Simulation summary

Task: estimate the r²SCAN shifted to the HSE06 gap result for CaFe2O4-type La2BaO4.
Answer: n_∞ 2.00, ε_∞ 3.99, n(589 nm) 2.04, Δn(λ → ∞) 0.028, Δn(589 nm) 0.031 and Abbe number 35

Q: What does r²SCAN+rVV10 give for Bi3Au2Ba2 in C2/m, no. 12?
A: The 46 component of the elastic stiffness tensor in Voigt notation is -5.1 GPa.